Simulation summary

## Hf2TiCN2 (space group Imm2), B_i^{0}, 30-atom cell, from the pure elements
PET-MAD-S 1.6 (machine-learned potential) results
E_f: 3.91 eV

## cubic Laves phase Au2Bi, V_Bi^{0}, 24-atom cell, Au-rich
PBE results
remark: doubtful
E_f: 1.42 eV

## Pt3Au (space group C2/c), Pt_Au^{0}, 32-atom cell, Pt-rich
PET-OMAD-S (machine-learned potential) results
E_f: 0.10 eV

## MgHfTa2O8 (space group P2), V_Ta^{0} (site 1 of 2), 24-atom cell, from the pure elements
PBE results
E_f: 17.59 eV

## ordered Zr0.25Ti0.75Si (space group Cmc2_1), V_Zr^{0}, 32-atom cell, from the pure elements
r2SCAN+D3(BJ) results
remark: doubtful: it includes the strain energy of another functional's geometry
E_f: 3.97 eV

## LiPt6Zn (space group P4/mmm), V_Pt^{0} (next to 2 Li, 8 Pt and 2 Zn), 32-atom cell, from the pure elements
PBEsol results
E_f: 1.76 eV

## ordered Mg0.5Cd0.5S0.5Se0.5 (space group P3m1), S_Se^{0}, 36-atom cell, from the pure elements
PET-MAD-S 1.6 (machine-learned potential) results
E_f: -0.27 eV

## B2 RuGa, V_Ru^{0}, 32-atom cell, Ru-rich
PET-OMat-S (machine-learned potential) results
E_f: 0.42 eV

## InHF2 (space group P4/mmm), V_F^{0}, 32-atom cell, from the pure elements
PBE results
E_f: 3.56 eV

## ZnAl2S4 (space group Fd-3m), neutral F interstitial, 28-atom cell, from the pure elements
SevenNet-0+D3(BJ) (machine-learned potential) results
E_f: -1.23 eV

## VBC (space group P-6m2), Vac_C^{0}, 36-atom cell, from the pure elements
LDA results
E_f: -0.53 eV

## MgSnO2 (space group Pm), Mg_Sn^{0} (site 1 of 3), 24-atom cell, from the pure elements
r2SCAN+D3(BJ) results
E_f: -2.21 eV

## Ti4InC2Sb (space group P-6m2), V_Ti^{0} (site 2 of 2), 32-atom cell, from the pure elements
PBE results
E_f: 4.46 eV

## MoCrAl (space group I4mm), V_Mo^{0}, 27-atom cell, from the pure elements
PET-OMat-S (machine-learned potential) results
E_f: 2.43 eV

## Ti3NbCN3 (space group R3m), Ti_Nb^{0}, 32-atom cell, from the pure elements
PBEsol results
E_f: -1.10 eV

## HfC (space group P6_3/mmc), V_Hf^{0}, 32-atom cell, C-rich
PBE results
remark: doubtful
E_f: 7.11 eV

## PbF2 (space group R-3m), V_Pb^{0}, under -3% of biaxial strain in the (111) plane, 24-atom cell, Pb-rich
PBE results
remark: doubtful: it includes the strain energy of another functional's geometry
E_f: 5.03 eV

## TiMoSe2Te2 (space group P3m1), Te_Se^{0} (next to 3 Mo), 24-atom cell, from the pure elements
rev-vdW-DF2 results
E_f: 0.51 eV

## BiSeBr (space group Pnma), V_Bi^{0}, 24-atom cell, from the pure elements
r2SCAN+D3(BJ) results
remark: doubtful: it includes the strain energy of another functional's geometry
E_f: 3.23 eV

## CuBiOTe (space group P4/nmm), Cu_Te^{0}, 32-atom cell, from the pure elements
SevenNet-0 (machine-learned potential) results
E_f: 1.99 eV

## ordered Si0.5Ge0.25Sn0.25 (space group P-4m2), Sn_Si^{0}, under +2.4% of biaxial strain in the (001) plane, 32-atom cell, from the pure elements
r2SCAN+rVV10 results
remark: doubtful: it includes the strain energy of another functional's geometry
E_f: 0.09 eV

## G-phase Ti6Ni16Ge7, Ni_i^{0}, 29-atom cell, from the pure elements
r²SCAN results
E_f: -0.17 eV

## Mo3GeSi5 (space group Fmm2), V_Mo^{0} (next to 1 Ge and 9 Si), 27-atom cell, from the pure elements
LDA results
remark: doubtful: it includes the strain energy of another functional's geometry
E_f: 3.93 eV

## ordered In0.75Ga0.25As (space group P1), As_In^{0} (site 3 of 3), 32-atom cell, from the pure elements
r²SCAN results
remark: doubtful: it includes the strain energy of another functional's geometry
E_f: 2.02 eV

## VF2 (space group P42/mnm), neutral H interstitial, under +0.5% of biaxial strain in the (001) plane, 24-atom cell, F-rich
PBE results
remark: doubtful: it includes the strain energy of another functional's geometry
E_f: 1.12 eV

## Zn2SiO4 (space group I-42d), neutral Zn vacancy, 28-atom cell, from the pure elements
PBE results
E_f: 6.14 eV

## Ti2IrPdSi4 (space group Pm), Si_i^{0}, 32-atom cell, from the pure elements
LAK results
remark: doubtful: it includes the strain energy of another functional's geometry
E_f: 1.61 eV

## Cu6AlSn (space group Pmm2), neutral Cu vacancy (site 1 of 4), 32-atom cell, from the pure elements
PET-OMAD-S (machine-learned potential) results
E_f: 0.67 eV

## ordered Bi2S1.5Te1.5 (space group P-1), V_S^{0} (6-fold site), 30-atom cell, from the pure elements
r2SCAN+D3(BJ)-ATM results
remark: doubtful: it includes the strain energy of another functional's geometry
E_f: 2.21 eV

## ordered Sc0.5In0.5N (space group P4/nmm), V_N^{0} (next to 1 In and 5 Sc), 32-atom cell, from the pure elements
PBEsol results
E_f: 3.20 eV

## SnO, V_O^{0} in a sheet, 36-atom cell, O-rich
SevenNet-0 (machine-learned potential) results
remark: doubtful
E_f: 3.33 eV

## GaBBi2 (space group P3m1), V_B^{0}, 36-atom cell, from the pure elements
PBEsol results
remark: doubtful: it includes the strain energy of another functional's geometry
E_f: -2.33 eV